Relaxed structures from a DFT study of W on Si's site at the 30° Shockley partial in Si (Fd-3m)

They can include metastable forms and reference structures, such as a clean host or a free molecule. Learned potentials proposed many of the starting structures, and made any amorphous part.

The defect in the dipole's cell (Si575W, net moment 2 μB), relaxed in r2SCAN:
576
Lattice="20.5541 -18.8822 0.9265 19.5229 18.8822 -0.7957 0 0 15.3992" pbc="T T T"
Si 11.993 9.027 -0.314
Si 27.567 9.826 -0.269
Si 25.381 6.674 -0.178
Si 25.361 9.023 -0.187
Si 14.233 9.808 -0.201
Si 14.259 12.176 -0.18
Si 16.551 3.531 -0.084
Si 23.226 3.531 -0.072
Si 16.5 5.887 -0.15
Si 23.172 5.883 -0.125
Si 18.725 6.667 -0.122
Si 18.707 9.023 -0.138
Si 20.93 9.806 -0.135
Si 20.939 12.163 -0.107
Si 23.158 12.95 -0.133
Si 16.501 12.952 -0.116
Si 23.193 15.306 -0.068
Si 21.019 2.74 -0.045
Si 16.559 15.311 -0.044
Si 18.801 16.106 -0.019
Si 12.38 -0.411 0.141
Si 18.918 -0.398 0.082
Si 14.552 0.388 0.069
Si 21.123 0.386 0.061
Si 12.423 -2.779 0.266
Si 25.753 -2.748 0.268
Si 28.084 -6.673 0.415
Si 10.288 -6.034 0.433
Si 10.284 -3.726 0.435
Si 30.334 -5.895 0.542
Si 30.361 -3.525 0.518
Si 8.048 -6.725 0.553
Si 5.877 -2.772 0.669
Si 32.611 -2.73 0.837
Si 5.952 -0.392 0.846
Si 3.787 0.409 0.937
Si 39.546 -0.408 1.06
Si 37.354 0.396 1.108
Si 4.062 2.763 1.161
Si 6.331 3.527 1.243
Si 32.809 -0.38 1.265
Si 6.375 5.891 1.321
Si 33.111 3.609 1.425
Si 33.131 5.947 1.473
Si 8.625 6.642 1.522
Si 30.902 2.871 1.639
Si 28.699 6.719 1.602
Si 28.687 9.057 1.627
Si 10.881 9.817 1.595
Si 9.186 -0.624 1.716
Si 10.95 2.693 1.682
Si 13.136 5.878 1.683
Si 26.498 5.913 1.742
Si 15.358 9.028 1.738
Si 24.252 9.802 1.748
Si 13.174 3.515 1.764
Si 26.534 3.565 1.8
Si 19.842 5.881 1.812
Si 15.368 6.666 1.76
Si 22.059 6.665 1.8
Si 22.037 9.018 1.787
Si 17.59 9.808 1.784
Si 17.607 12.167 1.812
Si 24.253 12.15 1.773
Si 19.837 12.953 1.828
Si 17.68 2.743 1.865
Si 24.343 2.746 1.856
Si 19.897 3.526 1.869
Si 19.887 15.31 1.898
Si 22.112 16.107 1.881
Si 15.598 -0.4 2.043
Si 22.255 -0.402 1.99
Si 28.826 -0.386 1.96
Si 11.247 0.367 2.038
Si 17.803 0.391 2.005
Si 24.453 0.391 1.962
Si 17.961 -16.117 2.089
Si 20.187 -15.321 2.074
Si 20.237 -12.964 2.148
Si 20.176 -3.537 2.117
Si 15.726 -2.754 2.129
Si 22.392 -2.755 2.125
Si 15.82 -12.158 2.2
Si 22.467 -12.18 2.167
Si 15.82 -9.809 2.227
Si 22.484 -9.821 2.198
Si 18.036 -9.027 2.192
Si 24.717 -9.043 2.247
Si 18.014 -6.674 2.18
Si 24.706 -6.681 2.227
Si 13.571 -5.905 2.241
Si 20.231 -5.892 2.172
Si 13.528 -3.552 2.192
Si 26.899 -3.533 2.23
Si 11.387 -9.064 2.344
Si 26.937 -5.896 2.31
Si 9.17 -2.884 2.326
Si 29.123 -2.714 2.32
Si 30.885 0.613 2.257
Si 29.2 -9.859 2.409
Si 11.375 -6.726 2.369
Si 31.462 -6.692 2.492
Si 6.941 -5.954 2.497
Si 6.96 -3.616 2.544
Si 33.704 -5.914 2.667
Si 33.754 -3.548 2.743
Si 7.256 0.365 2.696
Si 36.018 -2.777 2.818
Si 2.716 -0.406 2.854
Si 0.526 0.399 2.903
Si 36.286 -0.42 3.028
Si 34.12 0.381 3.112
Si 7.477 2.704 3.151
Si 34.197 2.763 3.298
Si 32.026 6.718 3.418
Si 9.747 3.43 3.539
Si 29.789 3.718 3.53
Si 9.753 5.821 3.482
Si 29.786 6.027 3.537
Si 11.997 9.016 3.545
Si 11.99 6.639 3.586
Si 27.58 9.815 3.579
Si 14.318 2.735 3.731
Si 27.652 2.769 3.711
Si 16.495 5.883 3.702
Si 23.179 5.885 3.724
Si 18.721 6.665 3.729
Si 25.387 6.685 3.674
Si 18.706 9.022 3.712
Si 25.365 9.033 3.665
Si 14.233 9.808 3.654
Si 20.93 9.808 3.715
Si 14.257 12.177 3.678
Si 20.944 12.165 3.742
Si 16.498 12.951 3.741
Si 23.166 12.952 3.715
Si 21.023 2.742 3.805
Si 16.544 3.525 3.77
Si 23.23 3.531 3.779
Si 16.552 15.311 3.817
Si 23.214 15.31 3.778
Si 18.791 16.105 3.838
Si 18.949 -0.397 3.926
Si 25.521 -0.401 3.922
Si 21.15 0.389 3.91
Si 27.693 0.399 3.853
Si 21.274 -16.116 3.992
Si 16.881 -15.315 4.037
Si 23.516 -15.322 4.019
Si 19.055 -2.75 4.031
Si 12.227 -0.429 4.048
Si 14.441 0.386 3.951
Si 16.915 -12.958 4.106
Si 23.574 -12.963 4.095
Si 19.135 -12.173 4.082
Si 19.144 -9.816 4.113
Si 21.368 -9.034 4.119
Si 21.349 -6.678 4.106
Si 16.902 -5.892 4.106
Si 23.575 -5.899 4.136
Si 16.848 -3.54 4.054
Si 23.523 -3.543 4.072
Si 12.416 -2.774 4.123
Si 25.743 -2.748 4.116
Si 25.817 -12.189 4.162
Si 12.507 -9.833 4.24
Si 25.842 -9.822 4.186
Si 14.712 -9.028 4.162
Si 14.692 -6.679 4.155
Si 28.083 -9.044 4.305
Si 28.092 -6.664 4.26
Si 10.244 -5.913 4.29
Si 10.225 -3.552 4.299
Si 30.345 -3.458 4.301
Si 8.045 -6.722 4.404
Si 30.332 -5.848 4.361
Si 5.918 -2.791 4.511
Si 6.131 -0.43 4.634
Si 32.631 -2.737 4.658
Si 3.923 0.392 4.741
Si 30.937 0.613 4.714
Si 39.497 -0.408 4.948
Si 32.989 -0.404 5.012
Si 37.307 0.397 5.007
Si 4.082 2.755 5.001
Si 6.345 3.519 5.077
Si 33.134 3.615 5.244
Si 6.384 5.887 5.162
Si 33.139 5.952 5.318
Si 30.933 2.869 5.359
Si 8.63 6.644 5.367
Si 10.875 9.839 5.436
Si 10.922 2.679 5.548
Si 13.128 5.864 5.541
Si 28.693 6.73 5.496
Si 28.685 9.065 5.499
Si 13.159 3.498 5.621
Si 26.539 3.55 5.634
Si 26.498 5.903 5.591
Si 15.362 6.658 5.612
Si 22.06 6.665 5.648
Si 15.357 9.021 5.589
Si 22.036 9.017 5.636
Si 17.59 9.803 5.635
Si 24.25 9.803 5.6
Si 24.248 12.15 5.629
Si 28.992 -0.358 5.693
Si 17.684 2.745 5.712
Si 24.343 2.746 5.71
Si 19.9 3.528 5.719
Si 19.844 5.882 5.66
Si 17.612 12.163 5.661
Si 19.841 12.951 5.676
Si 19.896 15.309 5.743
Si 22.123 16.108 5.722
Si 17.827 0.393 5.832
Si 24.44 0.392 5.841
Si 17.954 -16.116 5.947
Si 20.182 -15.318 5.931
Si 15.632 -0.401 5.851
Si 22.246 -0.402 5.861
Si 20.235 -12.96 6.001
Si 15.826 -12.153 6.045
Si 22.465 -12.174 6.02
Si 22.486 -9.814 6.048
Si 18.038 -9.025 6.043
Si 18.014 -6.672 6.034
Si 20.231 -5.891 6.025
Si 13.534 -3.555 6.041
Si 20.176 -3.537 5.969
Si 15.731 -2.754 5.972
Si 22.391 -2.754 5.978
Si 11.09 0.347 5.988
Si 15.823 -9.805 6.077
Si 24.72 -9.034 6.098
Si 24.715 -6.67 6.076
Si 13.576 -5.907 6.084
Si 26.92 -3.511 6.072
Si 29.156 -2.69 6.146
Si 11.387 -9.065 6.169
Si 11.379 -6.729 6.17
Si 26.95 -5.879 6.154
Si 29.202 -9.855 6.256
Si 31.447 -6.66 6.327
Si 9.143 -2.873 6.305
Si 6.935 -5.957 6.352
Si 6.943 -3.621 6.423
Si 33.693 -5.902 6.52
Si 33.734 -3.534 6.6
Si 7.09 0.394 6.65
Si 35.997 -2.767 6.673
Si 2.778 -0.405 6.653
Si 0.586 0.399 6.715
Si 36.171 -0.403 6.917
Si 9.141 -0.621 6.961
Si 33.972 0.423 7.011
Si 7.447 2.724 7.021
Si 34.163 2.786 7.154
Si 9.745 5.829 7.335
Si 32.03 6.721 7.264
Si 9.732 3.441 7.394
Si 29.845 3.564 7.354
Si 29.827 5.92 7.374
Si 11.983 6.649 7.434
Si 11.992 9.03 7.388
Si 27.566 9.828 7.431
Si 27.66 2.77 7.549
Si 25.381 6.675 7.52
Si 25.361 9.023 7.513
Si 14.233 9.809 7.5
Si 14.258 12.176 7.521
Si 27.847 0.423 7.618
Si 14.332 2.734 7.578
Si 16.551 3.531 7.618
Si 23.228 3.53 7.63
Si 16.5 5.887 7.552
Si 23.173 5.883 7.575
Si 18.725 6.667 7.579
Si 18.707 9.023 7.564
Si 20.93 9.807 7.566
Si 20.939 12.164 7.595
Si 16.5 12.952 7.585
Si 23.158 12.951 7.568
Si 23.193 15.307 7.634
Si 25.637 -0.392 7.736
Si 21.021 2.74 7.656
Si 16.559 15.312 7.656
Si 18.802 16.106 7.681
Si 21.288 -16.115 7.835
Si 12.379 -0.411 7.842
Si 18.92 -0.397 7.787
Si 14.551 0.387 7.771
Si 21.126 0.387 7.77
Si 16.864 -15.315 7.891
Si 23.528 -15.323 7.86
Si 23.58 -12.964 7.939
Si 19.132 -12.172 7.934
Si 16.842 -3.536 7.906
Si 23.535 -3.534 7.919
Si 19.051 -2.75 7.883
Si 16.91 -12.957 7.958
Si 25.823 -12.193 8.007
Si 19.146 -9.815 7.963
Si 25.845 -9.824 8.033
Si 14.708 -9.03 8.012
Si 21.37 -9.031 7.97
Si 14.683 -6.681 8.007
Si 21.356 -6.673 7.955
Si 16.894 -5.89 7.958
Si 23.583 -5.892 7.985
Si 12.423 -2.779 7.966
Si 25.761 -2.742 7.959
Si 12.494 -9.815 8.09
Si 28.09 -6.659 8.109
Si 10.288 -6.034 8.133
Si 10.284 -3.726 8.135
Si 28.084 -9.04 8.153
Si 30.325 -5.834 8.211
Si 30.332 -3.442 8.155
Si 8.047 -6.723 8.252
Si 5.877 -2.773 8.37
Si 32.605 -2.717 8.523
Si 5.951 -0.392 8.547
Si 3.786 0.41 8.638
Si 39.555 -0.408 8.761
Si 37.366 0.398 8.809
Si 32.85 -0.372 8.935
Si 4.063 2.764 8.861
Si 6.331 3.53 8.943
Si 6.376 5.894 9.02
Si 33.121 3.618 9.119
Si 33.137 5.955 9.17
Si 8.625 6.648 9.221
Si 30.908 2.903 9.315
Si 28.7 6.724 9.301
Si 28.688 9.061 9.326
Si 10.874 9.843 9.286
Si 9.185 -0.624 9.416
Si 10.95 2.693 9.382
Si 13.136 5.878 9.383
Si 26.505 5.903 9.432
Si 15.357 9.029 9.439
Si 24.253 9.801 9.448
Si 13.174 3.515 9.464
Si 26.549 3.552 9.48
Si 19.843 5.88 9.512
Si 15.367 6.667 9.461
Si 22.06 6.664 9.501
Si 22.038 9.017 9.487
Si 17.589 9.809 9.484
Si 24.254 12.15 9.474
Si 17.606 12.169 9.513
Si 19.836 12.953 9.528
Si 28.846 -0.359 9.613
Si 17.681 2.743 9.565
Si 24.355 2.744 9.553
Si 19.898 3.526 9.57
Si 19.886 15.311 9.599
Si 22.111 16.108 9.582
Si 15.598 -0.401 9.744
Si 22.288 -0.399 9.687
Si 11.245 0.367 9.738
Si 17.804 0.391 9.707
Si 24.499 0.391 9.656
Si 17.963 -16.115 9.789
Si 20.189 -15.319 9.774
Si 20.239 -12.961 9.848
Si 20.183 -3.533 9.816
Si 15.727 -2.754 9.83
Si 22.401 -2.751 9.825
Si 15.824 -12.152 9.898
Si 22.469 -12.177 9.867
Si 15.824 -9.804 9.926
Si 22.487 -9.818 9.897
Si 18.039 -9.023 9.891
Si 24.72 -9.038 9.946
Si 18.018 -6.671 9.88
Si 24.711 -6.675 9.926
Si 13.571 -5.904 9.941
Si 20.235 -5.888 9.871
Si 13.528 -3.552 9.892
Si 26.91 -3.52 9.926
Si 30.921 0.636 9.853
Si 11.388 -9.062 10.044
Si 26.942 -5.885 10.005
Si 9.169 -2.884 10.027
Si 29.129 -2.683 10.003
Si 29.2 -9.851 10.107
Si 11.376 -6.725 10.069
Si 31.448 -6.653 10.173
Si 6.942 -5.955 10.198
Si 6.961 -3.617 10.245
Si 33.699 -5.903 10.363
Si 33.743 -3.539 10.437
Si 7.255 0.365 10.396
Si 36.013 -2.773 10.514
Si 2.715 -0.406 10.557
Si 0.525 0.399 10.608
Si 36.294 -0.419 10.725
Si 34.131 0.385 10.801
Si 7.476 2.706 10.851
Si 34.195 2.765 10.996
Si 32.03 6.721 11.117
Si 9.747 3.432 11.237
Si 29.793 3.726 11.22
Si 9.752 5.824 11.179
Si 29.791 6.032 11.235
Si 11.992 9.028 11.236
Si 11.988 6.647 11.281
Si 27.582 9.812 11.281
Si 14.318 2.735 11.43
Si 27.657 2.783 11.403
Si 16.495 5.883 11.401
Si 23.183 5.882 11.422
Si 18.721 6.665 11.428
Si 25.393 6.677 11.368
Si 18.706 9.022 11.411
Si 25.368 9.026 11.362
Si 14.23 9.813 11.352
Si 20.93 9.807 11.415
Si 14.251 12.183 11.375
Si 20.944 12.165 11.441
Si 16.494 12.955 11.44
Si 23.167 12.952 11.414
Si 21.029 2.741 11.502
Si 16.544 3.525 11.469
Si 23.237 3.528 11.475
Si 16.546 15.314 11.515
Si 23.214 15.309 11.477
Si 18.786 16.106 11.538
Si 18.959 -0.396 11.621
Si 25.583 -0.385 11.626
Si 21.164 0.389 11.602
Si 27.781 0.417 11.554
Si 21.274 -16.115 11.692
Si 16.879 -15.314 11.736
Si 23.516 -15.322 11.719
Si 19.059 -2.749 11.73
Si 12.226 -0.429 11.747
Si 14.44 0.385 11.65
Si 16.916 -12.957 11.805
Si 23.574 -12.962 11.795
Si 19.136 -12.171 11.782
Si 19.145 -9.814 11.812
Si 21.369 -9.032 11.819
Si 21.352 -6.675 11.805
Si 16.904 -5.891 11.805
Si 23.579 -5.895 11.835
Si 16.851 -3.539 11.754
Si 23.535 -3.537 11.772
Si 12.416 -2.775 11.823
Si 25.757 -2.737 11.812
Si 25.817 -12.188 11.862
Si 12.51 -9.831 11.94
Si 25.843 -9.82 11.885
Si 14.714 -9.026 11.861
Si 14.694 -6.678 11.854
Si 28.084 -9.039 12.004
Si 28.089 -6.657 11.958
Si 10.245 -5.914 11.99
Si 10.225 -3.553 11.999
Si 30.344 -3.419 11.998
Si 8.046 -6.724 12.105
Si 30.324 -5.826 12.058
Si 5.918 -2.791 12.211
Si 6.131 -0.43 12.335
Si 30.938 0.634 12.281
Si 32.632 -2.723 12.358
Si 3.923 0.392 12.442
Si 32.978 -0.388 12.696
Si 39.489 -0.407 12.652
Si 37.295 0.396 12.713
Si 4.082 2.755 12.7
Si 6.345 3.519 12.776
Si 33.127 3.61 12.946
Si 6.384 5.887 12.861
Si 33.137 5.949 13.018
Si 30.922 2.862 13.052
Si 8.63 6.644 13.066
Si 10.874 9.841 13.132
Si 10.922 2.68 13.246
Si 13.127 5.867 13.236
Si 28.697 6.721 13.2
Si 28.688 9.058 13.201
Si 13.159 3.499 13.318
Si 26.54 3.55 13.331
Si 26.499 5.902 13.291
Si 15.361 6.659 13.31
Si 22.062 6.664 13.346
Si 15.355 9.023 13.286
Si 22.037 9.016 13.335
Si 17.589 9.804 13.333
Si 24.252 9.799 13.297
Si 24.249 12.147 13.327
Si 17.685 2.744 13.41
Si 24.345 2.745 13.411
Si 19.901 3.527 13.415
Si 19.845 5.881 13.358
Si 17.61 12.164 13.358
Si 19.84 12.952 13.374
Si 19.894 15.309 13.441
Si 22.122 16.108 13.421
Si 15.633 -0.401 13.547
W 29.06 -0.429 13.498
Si 17.829 0.392 13.526
Si 24.455 0.392 13.529
Si 17.949 -16.117 13.647
Si 20.178 -15.32 13.631
Si 22.257 -0.401 13.554
Si 20.232 -12.963 13.701
Si 15.824 -12.155 13.745
Si 22.462 -12.177 13.719
Si 22.482 -9.819 13.748
Si 18.038 -9.025 13.742
Si 18.014 -6.672 13.733
Si 20.232 -5.891 13.724
Si 13.534 -3.556 13.74
Si 20.179 -3.536 13.668
Si 15.732 -2.754 13.67
Si 22.395 -2.753 13.675
Si 11.09 0.348 13.687
Si 15.822 -9.806 13.777
Si 24.715 -9.043 13.799
Si 24.704 -6.682 13.777
Si 13.576 -5.908 13.784
Si 26.895 -3.533 13.776
Si 11.388 -9.067 13.87
Si 11.379 -6.73 13.87
Si 26.937 -5.899 13.857
Si 29.168 -2.836 13.944
Si 29.201 -9.855 13.955
Si 31.444 -6.657 14.023
Si 9.143 -2.873 14.004
Si 6.936 -5.958 14.052
Si 6.943 -3.621 14.123
Si 33.69 -5.898 14.22
Si 33.731 -3.53 14.3
Si 7.091 0.394 14.349
Si 35.992 -2.765 14.375
Si 2.776 -0.405 14.353
Si 0.583 0.398 14.416
Si 36.14 -0.399 14.621
Si 9.142 -0.621 14.66
Si 33.928 0.423 14.722
Si 7.447 2.724 14.721
Si 34.153 2.783 14.858
Si 9.745 5.828 15.033
Si 32.028 6.716 14.966
Si 9.732 3.44 15.093
Si 29.846 3.537 15.066
Si 29.83 5.901 15.08
Si 11.984 6.647 15.131
Si 14.332 2.735 15.276
Si 27.643 2.801 15.268
Si 27.779 0.459 15.4
Si 21.286 -16.117 15.535
Si 25.594 -0.398 15.456
Si 16.857 -15.319 15.592
Si 23.527 -15.326 15.559
Si 23.578 -12.967 15.638
Si 19.128 -12.175 15.634
Si 16.842 -3.537 15.605
Si 23.529 -3.538 15.621
Si 19.05 -2.751 15.581
Si 16.906 -12.961 15.658
Si 25.821 -12.198 15.707
Si 19.143 -9.818 15.663
Si 25.841 -9.831 15.734
Si 14.707 -9.033 15.712
Si 21.367 -9.034 15.67
Si 14.682 -6.683 15.707
Si 21.352 -6.677 15.655
Si 16.893 -5.891 15.657
Si 23.578 -5.896 15.686
Si 12.493 -9.819 15.79
Si 28.08 -9.051 15.854
